DFT results

Task: estimate the PBEsol+D3 result for AlGaIn₂Sb₃As (P1) (remark: doubtful: it includes the strain energy of another functional's geometry).
Answer: formation energy referenced to the Cm phases of In₃AlSb₃As and Ga₃AlSb₃As 0.698 meV atom⁻¹